Computed values

Ta7Ni6 (R-3m), (10-11) surface, 8.3 Å film by GGA-PBEsol -> N(E) within ~0.2 eV of E_F 1.099 states/eV per atom
HfTe2 (R-3m) by DFT-LDA -> N(E) within ~0.2 eV of E_F 0.263 states/eV per atom, ⟨v_F⟩ 4.664 10⁵ m/s
Ba3Ag2Sn2, (001) film, about 8 Å thick (on the ordered crystal's own axes), with Pb for the outermost Sn by r²SCAN -> N(E) within ~0.2 eV of E_F 0.909 states/eV per atom
SrCuRhSb2(100) surface (P4/nmm), 4.5 Å slab by r²SCAN -> N(E) within ~0.2 eV of E_F 0.446 states/eV per atom
InAlSb2(010) surface (Cm), 11.2 Å slab by r2SCAN+D3(BJ) (remark: doubtful) -> N(E) within ~0.2 eV of E_F 0.414 states/eV per atom
ScPdP(10-10) surface (P-62m), 17.0 Å slab by GGA-PBEsol -> N(E) within ~0.2 eV of E_F 0.439 states/eV per atom
V3W3N4(110) surface (P4mm), 4.1 Å slab by rev-vdW-DF2 -> N(E) within ~0.2 eV of E_F 0.625 states/eV per atom
Nb6Mn5Ru(001) surface (Immm), 6.5 Å slab by r²SCAN -> N(E) within ~0.2 eV of E_F 0.870 states/eV per atom, near-E_F spin polarization -11.45 %, largest on-site spin moment 3.187 Bohr magnetons
Ni2AgCuIn2(11-20) surface (P3m1), 4.3 Å slab by GGA-PBEsol -> N(E) within ~0.2 eV of E_F 0.719 states/eV per atom
RuB (ruthenium monoboride) (Immm), (100) slab, 5.8 Å slab by r2SCAN+SOC -> N(E) within ~0.2 eV of E_F 0.497 states/eV per atom
CuAl6(101) surface (I4/mmm), 8.4 Å slab by GGA-PBEsol -> N(E) within ~0.2 eV of E_F 0.403 states/eV per atom
CrIr5, (10-10) slab, film thickness ca. 12 Å, Miller–Bravais indices {11-20} in the underlying hexagonal lattice by HSE12s -> N(E) within ~0.2 eV of E_F 0.827 states/eV per atom